crystal; case; functional; remark; result
cyclo-[C(C(CH3)2)CHCHC(CH2)CHCH] on Ru(0001); -; r2SCAN+rVV10//rev-vdW-DF2; the same calculation in rev-vdW-DF2 missed its lab check; "adsorption energy (negative values indicate binding) -5.11 eV; ΔEf [CH4(g)/H2(g) reference] 7.06 eV"
EtSH adsorbed on hydroxylated α-Al2O3(0001), with 15.3 bridging OH per nm²; undissociated, 0.73 molecules/nm²; ωB97M-V//r2SCAN+rVV10; not checked against measurements; E_ads (negative for stable adsorption) -0.55 eV
SOCl2 adsorbed on a bare RuAl(110) slab; undissociated, 1.00 molecules/nm²; rev-vdW-DF2; "the same calculation in r2SCAN+rVV10 missed its lab check; partly dissociated, with a bond stretched by over 18%; at best metastable, as a reacted form is lower in r2SCAN+rVV10"; E_ads (negative for stable adsorption) -2.88 eV
AlHMe2 adsorbed on bare CoSi2(111), ending in a Si-Co-Si trilayer; undissociated, 0.91 molecules/nm²; vdW-DF2; "not checked against measurements; counts from the monomer, though the vapour can be largely dimers; at best metastable, as a reacted form is lower in r2SCAN+rVV10"; E_ads (negative for stable adsorption) -0.44 eV
RuCp2 adsorbed on hydroxylated bixbyite Y2O3(111), with 3.1 bridging OH per nm²; undissociated, 0.52 molecules/nm²; rev-vdW-DF2//r2SCAN+rVV10; not checked against measurements; E_ads (negative for stable adsorption) -0.74 eV
N2O on the AlN(0001) surface with 3/4 ML NH2 and 1/4 ML NH3 on the top Al atoms; undissociated, 1.00 molecules/nm²; ωB97M-V//r2SCAN+rVV10; "not checked against measurements; the slab has an unscreened polarization field"; E_ads (negative for stable adsorption) -0.22 eV
SiH2Cl2 adsorbed on silicon (100)-(2×1) terminated with one Cl per dimer atom; undissociated, 0.85 molecules/nm²; RPBE-D3//r2SCAN+rVV10; not checked against measurements; E_ads (negative for stable adsorption) -0.23 eV
SiHMe3 adsorbed on amorphous InGaZnO4 with 6.9 OH per nm²; undissociated, 0.86 molecules/nm²; HSE06-D3//r2SCAN+rVV10; "not checked against measurements; one small patch, and a learned potential made the glass; the surface is metastable, as it has a lower form"; E_ads (negative for stable adsorption) -0.69 eV
EtSH adsorbed on α-cristobalite SiO2(101) with 4.9 Si-CH3 per nm²; coverage 0.61 per nm², intact; RPA@PBEsol//r2SCAN+rVV10; not checked against measurements; E_ads (negative for stable adsorption) -0.23 eV
ZrCp(NMe2)3 adsorbed on β-Si3N4(0001) with 6.0 F and 6.0 NH per nm²; undissociated, 0.67 molecules/nm²; ωB97M-V//r2SCAN+rVV10; not checked against measurements; E_ads (negative for stable adsorption) -0.80 eV
BHCl2 on the (211) surface of rhodium; -; RPBE//rev-vdW-DF2; "the same calculation in rev-vdW-DF2 missed its lab check; some starts fell apart, so it may be short-lived"; "adsorption energy (negative values indicate binding) -1.10 eV; formation energy w.r.t. HCl(g) + BH3(g) + H2(g) -2.72 eV"
RuCp2 adsorbed on bare anatase TiO2(101); undissociated, 0.86 molecules/nm²; r2SCAN+rVV10; not checked against measurements; E_ads (negative for stable adsorption) -0.67 eV
SiH3I adsorbed on Ni/Si-terminated NiSi(010) (axes b < a < c); -; r2SCAN+rVV10//rev-vdW-DF2; "the same calculation in rev-vdW-DF2 missed its lab check; some starts fell apart, so it may be short-lived"; "adsorption energy (negative values indicate binding) -1.37 eV; formation energy w.r.t. SiH4(g) + HI(g) + H2(g) -2.06 eV"
AlMe3 adsorbed on Si0.5Ge0.5(100)-(2×1), with one H on each dimer atom; coverage 0.82 per nm², intact; ωB97M-V//r2SCAN+rVV10; "not checked against measurements; one random arrangement of the alloy; counts from the monomer, though the vapour can be largely dimers; at best metastable, as a reacted form is lower in r2SCAN+rVV10"; E_ads (negative for stable adsorption) -0.61 eV
Al(NMe2)3 adsorbed on bare Ge(100), with buckled dimers (p(2×2)); undissociated, 0.78 molecules/nm²; ωB97M-V//r2SCAN+rVV10; "the same calculation in r2SCAN+rVV10 missed its lab check; counts from the monomer, though the vapour can be largely dimers"; E_ads (negative for stable adsorption) -2.93 eV
ZrCp(NMe2)3 adsorbed on fluorinated wurtzite ZnO(10-10), with 11.9 F per nm²; undissociated, 0.50 molecules/nm²; ωB97M-V//r2SCAN+rVV10; "not checked against measurements; the surface is metastable, as it has a lower form; a bond of the surface opens"; E_ads (negative for stable adsorption) -2.78 eV
Ru(EtCp)2 adsorbed on a free monolayer of h-BN; undissociated, 0.74 molecules/nm²; rev-vdW-DF2//r2SCAN+rVV10; not checked against measurements; E_ads (negative for stable adsorption) -0.67 eV
SiH2Cl2 adsorbed on Si-terminated TiSi(210) (axes b < c < a); -; optB88-vdW//rev-vdW-DF2; the same calculation in rev-vdW-DF2 missed its lab check; "adsorption energy (negative values indicate binding) -1.44 eV; formation energy w.r.t. HCl(g) + SiH4(g) + H2(g) -3.09 eV"
HI adsorbed on the Si-terminated HfSi(210) surface (b < c < a); -; r2SCAN+rVV10//rev-vdW-DF2; the same calculation in rev-vdW-DF2 missed its lab check; adsorption energy (negative values indicate binding) -0.78 eV
HCHO on an otherwise clean W(110) surface; undissociated, 0.88 molecules/nm²; rev-vdW-DF2; the same calculation in r2SCAN+rVV10 missed its lab check; E_ads (negative for stable adsorption) -2.47 eV
CH3CH(CH3)CH3(ads) on IrAl(110) with Al/Ir termination; -; optB88-vdW//rev-vdW-DF2; the same calculation in rev-vdW-DF2 missed its lab check; "adsorption energy (negative values indicate binding) -0.55 eV; ΔEf [CH4(g)/H2(g) reference] 1.35 eV"
TiCl4 adsorbed at the bare WC(0001) surface terminated by W atoms; undissociated, 1.14 molecules/nm²; r2SCAN+rVV10; "this method missed its lab check; at best metastable, as a reacted form is lower in r2SCAN+rVV10"; E_ads (negative for stable adsorption) -2.54 eV
cyclo[C(CH2CH3)(SiH3)CHCHCHCH] adsorbed on Ru/Si-terminated CsCl-type RuSi(110); -; rev-vdW-DF2; this method missed its lab check; "adsorption energy (negative values indicate binding) -2.49 eV; formation energy w.r.t. CH4(g) + SiH4(g) + H2(g) 4.72 eV"
Ta(CH3O)5 adsorbed on the Al-terminated Al3Ta(110) surface precovered with 17.2 Al atoms/nm²; 1.86 nm² surface supercell; r2SCAN+rVV10//rev-vdW-DF2; the same calculation in rev-vdW-DF2 missed its lab check on clean surfaces; adsorption energy (negative values indicate binding) -2.44 eV